DFT results

pyrite-type PdAs2 by r²SCAN -> ħω_max 35 meV
L12 PdCu3 [Pm-3m, #221] by r²SCAN -> ħω_max 32 meV
ordered Sc1.5In0.5N [P63/mmc, #194] by r²SCAN -> ħω_max 69 meV
Pd5Al3 [Pbam, #55] by r²SCAN -> ħω_max 43 meV
BaNi2Ge [Pmmn] by r²SCAN -> ħω_max 36 meV
PrSn3 [Pm-3m] by r²SCAN -> ħω_max 18 meV
Y3Pd20P6 [Fm-3m, #225] by r²SCAN -> ħω_max 45 meV
CaCoSi [P4/nmm] by r²SCAN -> ħω_max 49 meV
rutile MgF2 [P42/mnm], holes by PBEsol on HSE06 bands (remark: At their thermal speed the carriers would travel less than 0.5 nm between collisions, so transport in bands, which the calculation assumes, doesn't hold) -> ħω_max 77 meV
Hf2Ni [I4/mcm, #140] by r²SCAN -> ħω_max 27 meV
ordered In0.25Al0.75P [P-43m, #215], holes by PBEsol on HSE06 bands+SOC -> ħω_max 58 meV
NiB [Cmcm] by r²SCAN -> ħω_max 100 meV
half-Heusler MgAuSn [F-43m, #216] by PBEsol+SOC -> ħω_max 28 meV
Zr3PtCu2Al3 [P-62m, #189] by PBEsol+SOC -> ħω_max 45 meV
C14 CeOs2 [P63/mmc, #194] by PBEsol+SOC -> ħω_max 28 meV
Sc3NiPt2In3 [P-62m] by r²SCAN -> ħω_max 30 meV
Y2Pt2In [P4/mbm, #127] by PBEsol+SOC -> ħω_max 24 meV
BaCuAl6 [P4/mmm, #123] by r²SCAN -> ħω_max 48 meV
Cu3Ag [Pmma] by r²SCAN -> ħω_max 30 meV
FeSi-type ZrSb by r²SCAN -> ħω_max 26 meV
YbPtSn [P-62m, #189] by PBEsol+SOC -> ħω_max 22 meV
PrAuIn [P-62m] by r²SCAN -> ħω_max 19 meV
Zr3Hg [Pm-3n, #223] by PBEsol+SOC -> ħω_max 31 meV
Nb2C [P-3m1, #164] by r²SCAN -> ħω_max 80 meV